According to r²SCAN+rVV10, a shorted parallel-plate capacitor made of (0001)-oriented WZ ZnO and (111)-oriented, carbon-terminated TaC electrodes (8 cation planes thick, rock-salt TaC strained to fit the film, abrupt single-domain model, at the interface that the polarization points toward) (remark: not checked against measurements) has an areal density of Zn(film)–C(electrode) contacts of 11.1 per nm², a shortest Zn(film)–C(electrode) distance of 2.03 Å, an interatomic distance averaged over Zn(film)···C(electrode) contacts of 2.03 Å, an areal density of Zn(film)–Ta(electrode) contacts of 22.2 per nm², a shortest Zn(film)–Ta(electrode) distance of 3.48 Å and an interatomic distance averaged over Zn(film)···Ta(electrode) contacts of 3.49 Å.